Formula & Symmetry & Functional & Lowest zone-center optical phonon frequency (negative if imaginary) [cm^-1] \\
\hline
rubidium praseodymium telluride (RbPrTe$_2$) & R$\bar{3}$m & SevenNet-0 (machine-learned potential) & 45.52 \\
AgAu4PdSn2 & Pmm2 & PET-MAD-S 1.6 (machine-learned potential) & 40.57 \\
Ti-Fe-Ir compound TiFe$_4$Ir & F$\bar{4}$3m & PBEsol & 119.0 \\
lanthanum iridium gallium silicide (LaIrGaSi) & Cmcm & PBEsol & 63.36 \\